Calculated properties

Task: estimate the PET-OMat-S (machine-learned potential) result for Ba$_{3}$Sr$_{3}$Sn$_{2}$S$_{2}$ (space group P-4m2, tetragonal) (remark: without LO-TO splitting).
Answer: highest phonon wavenumber at q = 0 (without LO–TO splitting) 279 cm^-1

Q: What does BLYP+D3 give for InAl$_{2}$Bi$_{3}$ (space group P3m1, trigonal) (remark: without LO-TO splitting)?
A: The highest phonon wavenumber at q = 0 (without LO–TO splitting) is 282 cm^-1.

Q: What does SevenNet-0 (machine-learned potential) give for NbCo$_{2}$Al (space group P4/mmm, tetragonal) (remark: without LO-TO splitting)?
A: The highest phonon wavenumber at q = 0 (without LO–TO splitting) is 272 cm^-1.

Q: What does PET-MAD-S 1.6 (machine-learned potential) give for CdHgTe$_{2}$ (space group P-4m2, tetragonal) (remark: without LO-TO splitting)?
A: The highest phonon wavenumber at q = 0 (without LO–TO splitting) is 142 cm^-1.

Q: What does PET-MAD-S 1.6 (machine-learned potential) give for TlNaBa$_{2}$I$_{6}$ (space group P4/mmm, tetragonal) (remark: without LO-TO splitting)?
A: The highest phonon wavenumber at q = 0 (without LO–TO splitting) is 136 cm^-1.

Task: estimate the PET-OMat-S (machine-learned potential) result for BaFe$_{2}$TiO$_{6}$ (space group R3, rhombohedral) (remark: without LO-TO splitting).
Answer: highest phonon wavenumber at q = 0 (without LO–TO splitting) 657 cm^-1

Q: What does PBE give for Pb$_{2}$SSe (space group Pmm2, orthorhombic) (remark: without LO-TO splitting)?
A: The highest phonon wavenumber at q = 0 (without LO–TO splitting) is 99 cm^-1.

Task: estimate the GFN1-xTB (tight binding) result for ZrMoS$_{4}$ (space group P-6m2, hexagonal) (remark: doubtful: it relaxed to a cell whose proportions differ from the given one's by over 8%; without LO-TO splitting).
Answer: highest phonon wavenumber at q = 0 (without LO–TO splitting) 368 cm^-1